First-principles data

| formula | symmetry | system | method | remark | result |
|---|---|---|---|---|---|
| Y2BiO2 | I4/mmm | (001) biaxial strain, ε = +0.75% | PBEsol | without LO-TO splitting | highest zone-center phonon frequency 525 cm-1 |
| Tl2HgBiF6 | Fm-3m | - | PBEsol | - | density of states at the Fermi level 0.278 states/eV per atom |